DFT results

- LiNbO3-type MgTiO3 [R3c]: PBEsol minimum principal piezoelectric strain coefficient for a field along the polar axis -0.7 pC/N, highest piezoelectric coupling k² for thickness-shear vibration 27.4 %, largest thin-film transverse piezoelectric coefficient e31,f 2.37 C/m², maximum piezoelectric energy-harvesting FOM (e31,f)²/(ε_0ε_r) 21.3 GPa
- orthorhombic Ba2BiVO6 [Cmc2_1, No. 36]: PBEsol minimum principal piezoelectric strain coefficient for a field along the polar axis 1.1 pC/N, highest piezoelectric coupling k² for thickness-shear vibration 3.6 %, largest thin-film transverse piezoelectric coefficient e31,f 0.46 C/m², maximum piezoelectric energy-harvesting FOM (e31,f)²/(ε_0ε_r) 1.8 GPa
- orthorhombic V2O5 (vanadium(V) oxide) [Pmc2_1, No. 26]: r²SCAN minimum principal piezoelectric strain coefficient for a field along the polar axis -15.4 pC/N, highest piezoelectric coupling k² for thickness-shear vibration 9.7 %, largest thin-film transverse piezoelectric coefficient e31,f 0.77 C/m², maximum piezoelectric energy-harvesting FOM (e31,f)²/(ε_0ε_r) 4.1 GPa
- La3AlS6 [Pnn2]: r²SCAN minimum principal piezoelectric strain coefficient for a field along the polar axis -19.7 pC/N, highest piezoelectric coupling k² for thickness-shear vibration 14.8 %, largest thin-film transverse piezoelectric coefficient e31,f 1.29 C/m², maximum piezoelectric energy-harvesting FOM (e31,f)²/(ε_0ε_r) 8.0 GPa
- orthorhombic Na4Mg5Se5Cl4 [Pmn2_1, No. 31]: r²SCAN minimum principal piezoelectric strain coefficient for a field along the polar axis -11.6 pC/N, highest piezoelectric coupling k² for thickness-shear vibration 18.7 %, largest thin-film transverse piezoelectric coefficient e31,f 0.60 C/m², maximum piezoelectric energy-harvesting FOM (e31,f)²/(ε_0ε_r) 5.1 GPa
- orthorhombic Zn2NBr [Pna2_1, No. 33]: r²SCAN+rVV10 minimum principal piezoelectric strain coefficient for a field along the polar axis -3.6 pC/N, maximum shear-mode piezoelectric charge coefficient 12.5 pC/N, highest piezoelectric coupling k² for thickness-shear vibration 1.9 %